First-principles data

P42/nmc Nb4O5(100) on Pm-3m LaAlO3(110) by r²SCAN+rVV10 → shortest interatomic distance across the interface 1.86 Å, potential step due to the interface dipole 0.65 eV